monoclinic InGaZnO4 (P2/m), substitutional Pt impurity at the Ga site, Ga and Zn ordered in rows, charge +2, spin 1/2, about C1 symmetry, nucleus: Ga with 5 O at 1.85 to 2.17 Å, 3.42 Å from the atom with the most spin
functional: PBEsol on HSE06 geometries
remark: the isotropic part lacks core polarization
gallium-69 contact hyperfine constant: 35.5 MHz
axial hyperfine coupling constant b of ⁶⁹Ga (with A∥ = a + 2b): 5.70 MHz

dissociation of adsorbed PF2 into adsorbed PF and an adsorbed F atom on Ni-terminated δ-Ni2Si(100) (axes b < a < c)
functional: harmonic transition-state theory on optB88-vdW//rev-vdW-DF2
remark: the same calculation in rev-vdW-DF2 missed its lab check on barriers
log10 kf(200 °C) in s⁻¹: 2.9
log10 kf(300 °C) in s⁻¹: 4.6
log10 kf(400 °C) in s⁻¹: 5.8
log10(k_rev/s⁻¹) at 300 °C, per site at unit coverages: 2.4

slab model of the orthorhombic Pca21 HfO2 (001) surface (free-standing, 6 cation layers), polar axis along c, bare slab, optimized in-plane lattice constants, areas and face labels from the as-cut cell and its polarization
functional: r²SCAN+rVV10
remark: not checked against measurements; the film left that phase as it relaxed, and what it became depends on the search
mean cation q_Bader (cation layer 1 from the +P face): 2.59 e
mean cation q_Bader (cation layer 2 from the +P face): 2.65 e
mean cation q_Bader (cation layer 3 from the +P face): 2.65 e
mean cation q_Bader (cation layer 4 from the +P face): 2.65 e
mean cation q_Bader (cation layer 5 from the +P face): 2.65 e
mean cation q_Bader (cation layer 6 from the +P face): 2.59 e

(111) face of bare copper, ordered monolayer of the phosphonic acid C10H6F17O3P (R-PO(OH)2 → RPO3H* + ½ H2, R = 1H,1H,2H,2H-perfluorodecyl), molecules packed at 3.64 per nm², 2 to a cell
functional: rev-vdW-DF2
number of gauche dihedrals in the tail chains: 0 per cell
average number of bonds formed with the substrate: 2.5 per molecule
average length of the bonds between the molecule's oxygen and surface copper: 2.11 Å

3C-SiC (F-43m), Sc on Si's site, in the growth that favours it most, with chemical potentials relative to the elements of -1.22 eV for Sc and -0.53 eV for Si
functional: r²SCAN with HSE06 band edges
remark: not checked against measurements
formation energy at the VBM for charge state -1: 4.44 eV
midgap formation energy: 3.32 eV

MoO2(C2H5)F* dissociation to MoO2(C2H4)F* + H* at the (110) surface of molybdenum
functional: optB88-vdW//rev-vdW-DF2
remark: the same calculation in rev-vdW-DF2 missed its lab check
forward barrier Ea,fwd, referenced to the adsorbed reactant: 0.58 eV

β-Si3N4, Pd interstitial defect
functional: DFT-HSE06
remark: a lower state may be missing; less sure for a partly filled d or f shell; the host's gap may be too narrow; this method missed its lab check
(2+/1+) defect level above the top of the valence band: 0.35 eV
(2+/1+) defect level below the bottom of the conduction band: 5.42 eV
(1+/0) defect level above the top of the valence band: 1.75 eV
(1+/0) defect level below the bottom of the conduction band: 4.02 eV
(0/2-) defect level above the top of the valence band: 5.10 eV
(0/2-) defect level below the bottom of the conduction band: 0.67 eV

amorphous Si42C10O64 cell representing H-free SiOC with 9 at.% C, one CO2 molecule, bottleneck of a single cell, ring of 6 Si + 2 C + 4 O, center 1.61 Å from nearest unperturbed host atom, min. contact O–O 2.32 Å
functional: r²SCAN+rVV10
remark: the glass is a bond-switching model; for the intact gas, which may also react with the glass
hop distance over the barrier: 8.1 Å
max. net displacement of a matrix atom in the diffusion jump: 0.1 Å
energy barrier for that single jump from its higher-energy side at coarser settings: 3.32 eV
energy barrier for that single jump from its lower-energy side at coarser settings: 3.44 eV

gas-phase protolysis Ir(MeCp)(chd) + HI → Ir(chd)I + MeCpH, MeCpH: 1-methylcyclopentadiene, chd: 1,3-cyclohexadiene
functional: r²SCAN-D4//ωB97X-D3(BJ)
remark: the same calculation in ωB97M-V missed its lab check on transition metals' reaction enthalpies
reaction enthalpy ΔHr (298 K): 66.4 kJ mol⁻¹

fluorinated alpha-Al2O3(0001), 10.2 F/nm², ligand transfer F* + Al(CH3)3 → CH3* + AlF(CH3)2, which hands CH3 to a top Al atom (originally bonded to 2 O and 2 F), lateral cell area of 1.37 nm²
functional: RPBE//r²SCAN+rVV10
remark: not checked against measurements; the starting site has a lower form
E_ads before reaction (negative = bound): -0.40 eV
energy of the separated products relative to the separated reactants: -0.39 eV
E(adsorbed products) − E(separated reactants): -0.44 eV
E_des(product): 0.05 eV

tin at the coincidence-site-lattice interface between copper (111) and tantalum-terminated rock-salt TaN(111), area per solute 0.72 nm², supercell with 13:9 surface cells, rotation angle 13.9°, in-plane strains in TaN of -2.3% and -2.3%
functional: DFT-r2SCAN
remark: not checked against measurements; an idealized interface, with no sites tried inside the TaN; the partner has distorted; the conductor would break within itself first
ΔE_seg (free surface) for a solute moving from a bulk Cu substitutional site onto the TaN fracture surface, negative if bound: -1.78 eV

Ca–Sb pair (neutral atoms, isolated), lowest-energy state found, with respect to the isolated atoms
functional: scalar-relativistic Hartree-Fock
remark: not checked against measurements
potential energy of interaction with the atoms 0.6 Å apart: 1036.8 eV
potential energy of interaction with the atoms 0.7 Å apart: 613.3 eV
potential energy of interaction with the atoms 0.8 Å apart: 385.8 eV
potential energy of interaction with the atoms 0.9 Å apart: 256.3 eV
potential energy of interaction with the atoms 1 Å apart: 176.3 eV
potential energy of interaction with the atoms 1.1 Å apart: 123.0 eV

BHN(C(CH3)(NCH3))(CH3)* → BN(C(CH3)(NCH3))(CH3)* + H* on the Rh(111) surface
functional: optB88-vdW//rev-vdW-DF2
remark: not checked against measurements
ΔEr (each adsorbed species calculated separately): -0.49 eV

gas-phase reaction MoCl5(NHMe2) → MoCl5 + HNMe2
functional: a collision-limit estimate on ωB97M-V//PBE0-D3(BJ)
remark: not checked against measurements
upper limit of log10 k∞ (k∞ in s⁻¹) at 200 °C: 6.3
upper limit of log10 k∞ (k∞ in s⁻¹) at 300 °C: 8.5
upper limit of log10 k∞ (k∞ in s⁻¹) at 400 °C: 10.0

single Cu adatom on a single pseudomorphic layer of Rh on Ru(0001)
functional: transition-state theory on PBEsol with r²SCAN+rVV10's prefactor
remark: not checked against measurements; the added element's arrangement is assumed
single-path hopping rate in the most favorable direction at 25 °C: 2.8e+10 s⁻¹
single-path hopping rate in the most favorable direction at 100 °C: 6.6e+10 s⁻¹

MoO2I/Mo5Si3(110) (Si-terminated)
functional: RPBE//rev-vdW-DF2
remark: the same calculation in rev-vdW-DF2 missed its lab check
energy of adsorption (negative = exothermic): -2.81 eV
formation energy relative to Mo(s), HI(g), H2O(g) and H2(g): -1.55 eV